Simulation summary

r²SCAN+rVV10 gives CH7NO in Pbca a nearest neighbours (H–N) of 1.02 Å, a nearest neighbours (H–O) of 1.02 Å and a nearest neighbours (C–H) of 1.09 Å. r²SCAN predicts that orthorhombic Ti6CrCo5 in Cmmm has a nearest neighbours (Ti–Cr) of 2.56 Å and a nearest neighbours (Ti–Co) of 2.57 Å. r²SCAN gives Hf2Pd9Cu in P4/mmm a nearest neighbours (Hf–Pd) of 2.74 Å, a nearest neighbours (Pd–Cu) of 2.75 Å and a nearest neighbours (Pd–Pd) of 2.75 Å. r²SCAN gives tetragonal Sr2Pd4Ga3Sn in P-4m2 a nearest neighbours (Pd–Ga) of 2.53 Å, a nearest neighbours (Pd–Sn) of 2.66 Å and a nearest neighbours (Sr–Pd) of 3.34 Å. r²SCAN gives Y10Si17 in Imm2 a nearest neighbours (Si–Si) of 2.32 Å and a nearest neighbours (Y–Si) of 2.93 Å. r²SCAN+rVV10 gives monoclinic Tl2Hg2ZrCl6 in C2/m a nearest neighbours (Zr–Cl) of 2.47 Å, a nearest neighbours (Tl–Cl) of 3.06 Å and a nearest neighbours (Hg–Cl) of 3.44 Å. r²SCAN gives AgInGa2 in P21/m a nearest neighbours (Ga–Ga) of 2.62 Å and a nearest neighbours (Ag–In) of 2.67 Å. r²SCAN gives orthorhombic Mg6NiPd5 in Cmmm a nearest neighbours (Mg–Pd) of 2.68 Å and a nearest neighbours (Mg–Ni) of 2.69 Å. r²SCAN gives tetragonal K3PtH5 in P4/mbm a nearest neighbours (Pt–H) of 1.65 Å and a nearest neighbours (K–H) of 2.69 Å. r²SCAN+rVV10 predicts that monoclinic Ca(XeF2)4(AsF6)2 in P2_1 has a nearest neighbours (As–F) of 1.72 Å, a nearest neighbours (Xe–F) of 1.98 Å and a nearest neighbours (Ca–F) of 2.28 Å. r²SCAN predicts that TaP in P-6m2 has a nearest neighbours (Ta–P) of 2.53 Å. r²SCAN+U predicts that triclinic MgCr2(PO4)2 in P-1 has a nearest neighbours (P–O) of 1.49 Å, a nearest neighbours (Cr–O) of 1.96 Å and a nearest neighbours (Mg–O) of 1.96 Å.